DFT results

| formula | symmetry | system | method | share of the lattice thermal conductivity that is tunnelling between modes at 300 K by the Boltzmann equation in r2SCAN, with one element's mass changed [%] | share of the heat-carrying phonons' scattering that is by four-phonon collisions at 300 K by the Boltzmann equation in r2SCAN, with one element's mass changed [%] | free path beyond which half of the heat is carried at 300 K by the Boltzmann equation in r2SCAN, with one element's mass changed [nm] | lattice thermal conductivity along a at 300 K by the Boltzmann equation in r2SCAN, with one element's mass changed [W/(m K)] | lattice thermal conductivity along b at 300 K by the Boltzmann equation in r2SCAN, with one element's mass changed [W/(m K)] | lattice thermal conductivity along c at 300 K by the Boltzmann equation in r2SCAN, with one element's mass changed [W/(m K)] |
|---|---|---|---|---|---|---|---|---|---|
| Be2PbSiP4 | I-4, no. 82 | temperature: 300, mass of: Pb, mass: 118.7 | Boltzmann equation in r²SCAN, with Pb's mass set to 118.7 | 0.29 | 5.6 | 370.3 | 37.04 | 37.04 | 28.61 |
| Cu2BeSiTe4 | I-42m, no. 121 | temperature: 300, mass of: Be, mass: 112.4 | Boltzmann equation in r²SCAN+rVV10, with Be's mass set to 112.4 | 0.99 | 11.9 | 133.5 | 10.50 | 10.50 | 9.06 |
| monocalcium aluminate | Fd-3m, no. 227 | temperature: 300, mass of: Ca, mass: 112.4 | Boltzmann equation in r²SCAN, with Ca's mass set to 112.4 | 13.00 | 3.0 | 27.6 | 6.50 | 6.50 | 6.50 |
| ZrSiTe4 | Cmc21, no. 36 | temperature: 300, mass of: Si, mass: 118.7 | Boltzmann equation in r²SCAN+rVV10, with Si's mass set to 118.7 | 1.00 | 4.0 | 55.4 | 8.09 | 1.05 | 3.22 |